Calculated properties

Crystal	Symmetry	Case	Theory	Remark	Result
trigonal Ca2PbI6	No. 162	neutral Pb_Ca, vs. pure elements, 27 atoms/cell	TM	doubtful: it includes the strain energy of another functional's geometry	energy of formation 3.11 eV
monoclinic TaV2N (010) surface	No. 12	slab thickness = 4.4 Å	PBEsol+DMFT	-	theoretical bandgap 0.00 eV
tetragonal lead diselenide	No. 140	-	HSE	-	theoretical maximum bandgap in the neighbourhood of the Fermi energy 0.269 eV; theoretical HOMO-LUMO energy gap ΔEHL 0.269 eV
orthorhombic Rb2ZnGe	No. 63	-	GGA-PBEsol	-	bulk modulus B 16 GPa